DFT results

When Rh₃IrW₄ (Fmm2) is calculated with r²SCAN, the cell volume per atom is 14.8 Å³/atom.

We ran GGA-PBEsol on Ga₂Ni₃IrCo₂ (P-4m2) and found that its average DOS within approximately ±0.2 eV of the Fermi level is 0.829 states/eV per atom, its spin polarization P close to the Fermi level is -42.56 % and its largest atomic spin magnetic moment is 1.458 Bohr magnetons.

We ran HSE06 on AlFe₆Si (P4/mmm) (remark: doubtful: it relaxed to a cell whose proportions differ from the given one's by over 8%) and found that its average DOS within approximately ±0.2 eV of the Fermi level is 0.446 states/eV per atom, its spin polarization P close to the Fermi level is -47.10 %, its C11 is 155.9 GPa, its C12 is 134.1 GPa, its C13 is 133.8 GPa and its C33 is 172.9 GPa.

When Ni₃Pt₃Ti₂ (Pmmm) (-0.5% uniaxial strain along [010]) is calculated with GGA-PBEsol, the E_strained − E_unstrained is 0.302 meV atom⁻¹ and the σ_uniaxial (tensile > 0) is -1.240 GPa.

When InGeP (P3m1) (-1.5% biaxial strain in the (0001) plane) is calculated with r²SCAN, the cell volume per atom is 24.2 Å³/atom.

When Bi₃Ga₃Au₄ (P3m1) (-1% biaxial strain in the (0001) plane) is calculated with HSE06, the average DOS within approximately ±0.2 eV of the Fermi level is 0.347 states/eV per atom, the E_strained − E_unstrained is 1.364 meV atom⁻¹ and the average in-plane stress (tensile positive) is -0.989 GPa.

When C8H6I4 (P-1) is calculated with HSE06+D3(BJ) (remark: doubtful), the electron band mass is 5.70 m_e.

When Cs2CdZnF6 (Fm-3m) is calculated with r²SCAN, the cell volume per atom is 16.4 Å³/atom.

We ran r²SCAN on Hg₃GeO₄ (P1) and found that its cell volume per atom is 18.2 Å³/atom.

We ran GGA-PBEsol on InNi₂Pd (P4/mmm) (+2% biaxial strain in the (001) plane, other dimensions held) and found that its average DOS within approximately ±0.2 eV of the Fermi level is 1.040 states/eV per atom, its mean Fermi speed is 2.400 10⁵ m/s, its spin polarization P close to the Fermi level is -45.73 %, its largest atomic spin magnetic moment is 0.288 Bohr magnetons, its E_strained − E_unstrained is 11.92 meV atom⁻¹ and its average in-plane stress (tensile positive) is 6.787 GPa.

When RuW₂B₂ (P4/mbm) is calculated with PBEsol+DMFT, the highest long-lived on-site d-electron moment in the paramagnetic (PM) phase is 0.086 Bohr magnetons, the largest instantaneous d-electron local moment is 1.520 Bohr magnetons and the quasiparticle mass enhancement factor m*/m_b is 1.039.

When Pd3S (Cmcm) (-1.5% uniaxial strain along [100]) is calculated with r²SCAN, the d_max from S to its first coordination shell is 2.364 Å and the mean lateral strain ε_lat is 0.720 %.